Calculations on an O vacancy near the interface of monoclinic HfO2(001) on amorphous SiO2 (3.5 Å into the amorphous SiO2 from interface 2, at a site bonded to 2 Si) with HISS (remark: one site in one model; a metastable level in HSE06; the same calculation in HSE06 missed its lab check) yield an ε(+1/0) − E_VBM (monoclinic HfO2) of 1.67 eV.